With DFT (PBEsol), we obtain for Hf2RhZn [#123] an average volume per atom of 17.1 Å^3/atom.
With DFT-LDA, we obtain for BaMgOPo [#186] a computed E_g^dir of 1.797 eV.